DFT results

We ran DFT (r2SCAN) on neutral antisite gold on the gallium sublattice in GaAu₃Sr₂ [#25] (24-atom simulation cell) and found that its mean radial shift ⟨Δr⟩ of the defect's first neighbours (negative if inward) is 0.178 Å and its maximum host-atom displacement is 0.187 Å. We ran DFT (r2SCAN) on a neutral La vacancy (site 1 of 5) in La14InSn [P4/mmm] (32-atom cell) and found that its mean radial shift ⟨Δr⟩ of the defect's first neighbours (negative if inward) is -0.012 Å and its maximum host-atom displacement is 0.194 Å. When neutral antisite molybdenum on the hafnium sublattice in Fe₃MoHf₂ [#166] (24-atom simulation cell) is calculated with DFT (r2SCAN) (remark: not the ground state), the mean radial shift ⟨Δr⟩ of the defect's first neighbours (negative if inward) is -0.021 Å and the maximum host-atom displacement is 0.095 Å. When the neutral aluminum vacancy (14-fold site) in Al₈Ag₄Y [#12] (26-atom simulation cell) is calculated with DFT (r2SCAN), the mean radial shift ⟨Δr⟩ of the defect's first neighbours (negative if inward) is -0.039 Å and the maximum host-atom displacement is 0.107 Å.